When Cu2As2SeS (space group P2_1/c) ((2,2) superlattice) is calculated with r²SCAN, the D(E) averaged from about 0.4 eV below to about 0.4 eV above EF is 0.096 states/eV per atom.